| crystal | space group | method | result |
|---|---|---|---|
| monoclinic VCuI2F | P2/m | r2SCAN | largest atomic spin magnetic moment 2.074 Bohr magnetons |
| hexagonal Zr3Si3N8 | P-6 | PBE | mass density 4.022 g cm⁻³; average nearest-neighbor distance 1.843 Å; a 8.407 Å; c-axis lattice parameter 3.170 Å; mean Zr-site bond distance (CN = 4) 2.049 Å |